Calculated properties

Formula  Symmetry  Case  Theory  Remark  Result
fluorite-type LuH2  Fm-3m  -  rSCAN  -  N(E) within ~0.2 eV of EF 0.182 states/eV per atom; mean Fermi velocity ⟨vF⟩ 7.676 10⁵ m/s
monoclinic Hf₂Ti₅IrSi₈  Pm  (010)-plane biaxial strain: +3.6%, cell clamped out of plane  r2SCAN  -  average nearest-neighbour interatomic distance 2.544 Å; shortest Si nearest-neighbour distance 2.420 Å; maximum distance from Si to its first-shell neighbors 3.144 Å
hexagonal NbMoW₂S₄Se₄  P6̄m2  -  GFN1-xTB (tight binding)  without LO-TO splitting  ω_max(Γ) 397 cm-1
rhombohedral GeSi₇C₈  R3m  +1.6% isotropic strain within the (0001) plane  PBE  -  volume per atom 11.0 Å³/atom
rhombohedral MnCo₃PbGa₃  R3  -  MACE-MPA-0 (machine-learned potential)  doubtful: it relaxed to a cell whose proportions differ from the given one's by over 8%  G_VRH 35.03 GPa; Hill-averaged Young's modulus 94.64 GPa; c11 142.6 GPa; c12 81.56 GPa; c13 87.21 GPa; c33 157.8 GPa
hexagonal Mg₅ZnO₆  P6̄m2  -  PBE  -  CBM effective mass 0.35 m_0
orthorhombic Nb₂ZrO₆  Immm  -  SevenNet-l3i5 (machine-learned potential)  -  volume per atom 11.0 Å³/atom
alpha-MnTe  P63/mmc  -3% uniaxial strain along [0001]  PBE  -  mean transverse normal strain 0.931 %